Formula, Case, Method, Result
single Ti atom on freestanding h-BN monolayer with a 21.8° tilt grain boundary of pentagon-heptagon (5-7) pairs containing B-B bonds, landing site for approach from below, r2SCAN+rVV10, Ti Bader charge 0.60 e; Hirshfeld moment on Ti 2.92 μ_B; total magnetization 4 μ_B; d_min(Ti–N) 2.41 Å; d_min(Ti–B) 2.47 Å
clean (111) surface of rhodium, "Ti atom (bonded to 4 F, and to Rh of the surface) of intact adsorbed TiF4, adsorbed at a surface density of 1.01 × 10¹⁴ per cm²", r2SCAN on r2SCAN+rVV10 geometries, net Bader charge of the titanium atom in the ground state 2.14 e; atoms-in-molecules (AIM) charge on Ti with the core vacancy present and its charge counted 1.82 e; adsorbate's uptake of Bader electrons in response to core ionisation (overstates the charge transfer) 1.13